First-principles data

[MACE-MPA-0 (machine-learned potential)] orthorhombic AuAg3In2 in No. 38 (remark: without LO-TO splitting): highest optical phonon frequency at Γ = 127 cm⁻¹
[GGA-PBEsol] orthorhombic La3As2Te in No. 71: bulk elastic modulus = 68 GPa
[HSE] monoclinic BaSrCa2S8 in No. 3: highest zone-center phonon frequency of the computed cell = 492.1 cm⁻¹, SrCaS4–BaCaS4 mixing energy (P2/c endmembers as reference) = 3.680 meV/atom
[r2SCAN+SOC] CaMgAgAuCd in C2221, on the lattice of CaMgAgAuZn: mean density of states in a window of roughly ±0.2 eV centred on E_F = 0.448 states/eV per atom
[r2SCAN+D3(BJ)] CIN in R3m, at 4 GPa: volume per atom = 20.3 Å^3/atom
[WC] Si2GeSn in Cm: calculated E_g = 0.00 eV
[SCAN] W5Ru3 in Cmmm: E_f = 0.08 eV/atom
[r²SCAN] B2 VRu in No. 221 (remark: doubtful; without LO-TO splitting): highest optical phonon frequency at Γ = 70 cm⁻¹